Calculated properties

Ga2InP3(1 1 0) surface (Cmc2_1), 7.7 Å film
functional: HSE06@PBE
electron affinity: 3.44 eV

ZnHgSeTe (P3m1)
functional: DFT-PBEsol
lowest optical phonon at the zone centre (negative if imaginary): 28.20 cm⁻¹

MoW3Te7Se (Pm)
functional: DFT-HSE06
theoretical band gap: 0.00 eV

Al2Ni3Sb2(0 1 0) surface (Cm), 9.8 Å film
functional: DFT-r2SCAN
density of states within about 0.2 eV of the Fermi level: 0.486 states/eV per atom

GaAl2In3S3Se3 (Cm)
functional: optB88-vdW
remark: doubtful: it includes the strain energy of another functional's geometry
energy of mixing from InGaSSe and InAlSSe in the P3m1 structure: -3.746 meV/atom

W2CO(11-20) surface (P3m1), 5.9 Å film
functional: DFT-r2SCAN
work function: 4.20 eV

FePd (iron palladium) (R-3m)
functional: SevenNet-l3i5 (machine-learned potential)
formation energy: -0.05 eV/atom

W2C (P-31m), P substituting for C (site 2 of 2), 1 in 9
functional: PBE+SOC
density of states within about 0.4 eV of the Fermi level: 0.588 states/eV per atom